Calculated properties

Task: estimate the r2SCAN+rVV10 result for Ni_3 on α-cristobalite SiO2(101) with 4.9 F/nm² (before reaction with the surface) (remark: this method missed its lab check; an atom lies within the surface; rests on an intact structure that is metastable against reacting with the surface).
Answer: energy of the heaped or upright form less the flat-lying form -0.12 eV

Task: estimate the DFT-PBEsol result for a 4-atom Cu cluster on TiN(111) terminated by a complete O layer at the positions of the next N layer (before reaction with the surface) (remark: the same calculation in r2SCAN+rVV10 missed its lab check; an idealized termination).
Answer: energy of the heaped or upright form less the flat-lying form -0.50 eV